Calculated properties

N$_{2}$ScZr (P4/mmm, tetragonal) by r2SCAN+SOC (remark: doubtful) => average DOS within approximately ±0.4 eV of the Fermi level 0.227 states/eV per atom
Ca$_{2}$IrPt$_{3}$Si$_{4}$ (C222, orthorhombic), Zr-for-Ca substitution, site fraction 1/6 by HSE06 => substitution energy E$_{sub}$ -0.1 eV
AgFPbSe (P4/nmm, tetragonal), (100) surface, film 12.3 angstroms in thickness by optB88-vdW => VBM depth below vacuum 5.0 eV
Hf2MnIr (P4/mmm), (110) surface, 9.0 Å film by PBEsol+DMFT => largest paramagnetic-state d-shell local moment at long times 2.977 Bohr magnetons, maximum short-time (τ = 0) d-shell moment 3.253 Bohr magnetons
YZn$_{2}$Zr (Fm$\bar{3}$m, cubic), (110) surface, film 9.6 angstroms in thickness by BEEF-vdW => average DOS within approximately ±0.2 eV of the Fermi level 1.058 states/eV per atom
GaMgPd$_{2}$ (P6$_{3}$/mmc, hexagonal), Al-for-Ga substitution, site fraction 1/8 by r²SCAN => substitution energy E$_{sub}$ -0.3 eV
RbPt2Se3 (R-3m), S substituting for Se, 1 in 12 by PET-MAD-S 1.6 (machine-learned potential) => substitution energy E$_{sub}$ -0.1 eV
CoLa$_{6}$Rh (R$\bar{3}$, rhombohedral), Ni-for-Rh substitution, site fraction 1/4 by r²SCAN => average DOS within approximately ±0.4 eV of the Fermi level 1.113 states/eV per atom
Ni$_{4}$Pd, slab cut parallel to the (110) plane, slab thickness ca. 9 Å, Miller indices {100} in the underlying cubic lattice, Fe substitution at the outermost Pd positions by PBEsol => mean nearest-neighbour (NN) spacing 2.397 Å, z$_{max}$ − z$_{min}$ of the atomic positions 7.253 Å, distance from a substituent to the closest unsubstituted atom of the slab 2.483 Å
Cr$_{2}$NiTe$_{4}$ (I4$_{1}$/amd, tetragonal), neutral Cr-on-Te antisite defect, 28-site supercell by PBEsol => average nearest-neighbor outward relaxation at the defect site 0.143 Å, largest atomic shift in the host crystal 0.294 Å
Fe2ZnAl (I-4m2), (100) surface, 3.6 Å film by vdW-DF2 (remark: doubtful: it includes the strain energy of another functional's geometry) => E$_{surf}$ 1.5 J m⁻²
Pd4Au3In2 (C2/m), (001) surface, 8.3 Å film by r²SCAN => E$_{surf}$ 1.2 J m⁻²
TiTaNbRu3 (P4mm), (110) surface, 8.6 Å film by r²SCAN (remark: doubtful) => average DOS within approximately ±0.2 eV of the Fermi level 0.838 states/eV per atom
O$_{3}$SrZr (Pnma, orthorhombic), P-for-O substitution (site 2 of 2), site fraction 1/24 by HSE06 => calculated maximum gap around the Fermi energy 1.665 eV, calculated energy of the lowest unoccupied state relative to the highest occupied state 1.628 eV, total spin magnetic moment of the cell 1 Bohr magnetons, maximum spin magnetic moment on a single atom 0.489 Bohr magnetons
STe (P1, triclinic), N-for-S substitution (site 3 of 3), site fraction 1/12 by LDA (remark: doubtful) => total spin magnetic moment of the cell 0.183 Bohr magnetons, maximum spin magnetic moment on a single atom 0.043 Bohr magnetons
CrNiP (Pnma, orthorhombic), (001) surface, film 6.7 angstroms in thickness by HSE06 (remark: not the ground state; doubtful) => E$_{vac}$ − E$_{F}$ 4.3 eV
BrTe$_{2}$ThTl (P2$_{1}$/m, monoclinic), (010) surface, film 8.9 angstroms in thickness by PBEsol => VBM depth below vacuum 5.2 eV
SSe$_{2}$Zn$_{3}$ (I$\bar{4}$m2, tetragonal), (100) surface, film 7.8 angstroms in thickness by HSE06 => calculated E$_{g}$^dir 3.026 eV
C$_{4}$LaN$_{8}$RbSi (I$\bar{4}$, tetragonal), neutral Si-on-C antisite defect, 30-site supercell, all Δμ = 0 relative to the elemental phases by HSE06 (remark: doubtful: it includes the strain energy of another functional's geometry) => formation enthalpy 1.0 eV
Al$_{2}$O$_{3}$ (P2$_{1}$/c, monoclinic), (010) surface, film 18.0 angstroms in thickness by rSCAN => EA 3.9 eV [measured: Al2O3 (phase not stated): electron affinity 1.35 eV]
N$_{2}$O$_{3}$Zr$_{8}$ (C2/m, monoclinic) by PBEsol => average DOS within approximately ±0.4 eV of the Fermi level 0.466 states/eV per atom, shear modulus (VRH average) 102.6 GPa, Young's modulus E in the Hill approximation 260.4 GPa, polycrystalline Poisson's ratio ν (Hill average) 0.269, isotropic aggregate V$_{P}$ 6.757 km/s, S-wave velocity of the polycrystalline material 3.796 km/s
As$_{5}$GaIn$_{6}$N$_{2}$ (Cm, monoclinic), Sn-for-In substitution (site 2 of 6), site fraction 1/18 by PBEsol (remark: doubtful: it relaxed to a cell whose proportions differ from the given one's by over 8%) => average DOS within approximately ±0.4 eV of the Fermi level 0.113 states/eV per atom
MnFe3Ni4 (P2/m), neutral Fe vacancy (next to 3 Fe, 1 Mn and 8 Ni), 32-atom cell, from the pure elements by r²SCAN (remark: doubtful: it includes the strain energy of another functional's geometry) => formation enthalpy 1.8 eV
In$_{2}$MnO$_{6}$Sn (R$\bar{3}$, rhombohedral), neutral F interstitial, 30-site supercell, all Δμ = 0 relative to the elemental phases by PBEsol (remark: not the ground state; doubtful: the cells may differ in a second way, such as a distortion that only some of them made, so their differences needn't come from the stated change) => formation enthalpy -3.1 eV